compound, space group, case, functional, result
NbVAu₂, #123, under biaxial strain of -1.5% in the (110) plane, DFT-PBEsol, mean atomic volume 15.7 Å^3/atom
CuCdInS3, Cm, -, DFT (LDA), lowest Γ-point phonon frequency excluding acoustic modes (imaginary reported as negative) 54.16 1/cm